Computed values

* ZrAl₂O₅ (space group Cmcm), ε_biax = -1% in the (001) plane: evGW0@r2SCAN calculated bandgap energy 7.5 eV
* Zn₂PBr (space group I4̄2d), [001] axis strained uniaxially by -1.5%: DFT-HSE06 calculated bandgap energy 2.9 eV
* Al₂GaBP₄ (space group P3m1): WC calculated bandgap energy 0.7 eV
* lead metatantalate (space group C2/m): GW (G₀W₀@r2SCAN) calculated bandgap energy 4.8 eV
* NbAlCo4 (space group F-43m): PBEsol+DMFT calculated bandgap energy 0.0 eV
* Bi₂Au₃Rb₂Cs (space group R3̄m): LAK calculated bandgap energy 1.3 eV
* Be₂RbF₅ (space group C2), +4.5% shear, axes [001] and [010]: HISS calculated bandgap energy 10.5 eV
* Al₂InN₃ (space group Cc), at the lattice parameters of GaAl₂N₃: MS1 calculated bandgap energy 2.8 eV